We ran r2SCAN on Rb4ZnCdGeSn in Cm and found that its effective mass of electrons is 0.77 m_0.

When RbKS in Pnma is calculated with HSE06, the computed band-gap energy is 3.32 eV.

We ran r2SCAN on Au8WNb in P4/m, #83 and found that its ρ is 17.85 g/cm³, its average nearest-neighbour interatomic distance is 2.827 Å, its lattice parameter a is 6.394 Å, its lattice constant c is 4.215 Å and its mean Au-site bond distance (CN = 12) is 2.905 Å.

We ran PBEsol on RuCo3Al4 in P4/mmm and found that its cell volume per atom is 11.8 Å3/atom.